Calculated properties

Formula, Symmetry, Theory, V 3d orbital occupancy per atom, E_F-referenced center of mass of the occupied V 3d partial DOS [eV], Cr 3d orbital occupancy per atom, E_F-referenced center of mass of the occupied Cr 3d partial DOS [eV], Al 3p orbital occupancy per atom, E_F-referenced center of mass of the occupied Al 3p partial DOS [eV]
trigonal Al1 C1 Cr1 V1, P-3m1, r2SCAN meta-GGA, 3.9, -2.57, 5.1, -2.58, 2.3, -3.56